Simulation summary

r²SCAN predicts that cubic ordered Rb₀.₈₇₅Na₀.₁₂₅Si [Pa3̄] has a stiffness coefficient c11 of 26.1 GPa, a stiffness coefficient c12 of 11.0 GPa and a stiffness coefficient c44 of 8.0 GPa.
HSE06 predicts that Zn2(O2)F4 [Cm] has a magnitude of the largest O magnetic moment within atomic spheres of 0.56 Bohr magnetons.